Calculated properties

Q: What does HLE16 give for ordered Mg₀.₂₅Cd₀.₂₅Zn₀.₅O in I-4?
A: The calculated widest gap near the Fermi level is 2.849 eV and the calculated gap between filled and empty levels is 2.849 eV.

Q: What does MACE-MPA-0 (machine-learned potential) give for the UMn₄P₂ (001) surface in P4₂/mnm (3.6 Å slab)?
A: The surface energy is 2.1 J/m².

Task: estimate the MS-B86bl result for Sb₂SnTeSe₄ in P1 (remark: doubtful: it includes the strain energy of another functional's geometry).
Answer: energy of formation -0.1 eV per atom

Task: estimate the r2SCAN meta-GGA result for the neutral point defect Mg_In in Mg₄Pd₃In in P4/mmm (vs. pure elements, 32 atoms/cell).
Answer: defect formation energy 0.2 eV

Q: What does DFT (PBEsol) give for Ti₄AuAsN₂ in P-6m2?
A: The lowest optical phonon at the zone centre (negative if imaginary) is 79.70 cm⁻¹.

Q: What does DFT (PBEsol) give for Pd2Au8Al in C2/m?
A: The density of states within about 0.4 eV of the Fermi level is 0.361 states/eV per atom.

Task: estimate the r2SCAN meta-GGA result for ZrNi₆Si₄ in P-6m2.
Answer: lattice constant a 6.522 Å and lattice constant c 3.592 Å

Task: estimate the r2SCAN meta-GGA result for ordered Hg₀.₂₅Zn₀.₇₅Se₀.₆₂₅S₀.₁₂₅Te₀.₂₅ in P1 (short dopant–dopant distance) (remark: doubtful: the reference from which the result counts may be unsound).
Answer: interaction energy of the pair (negative for attraction) -0.091 eV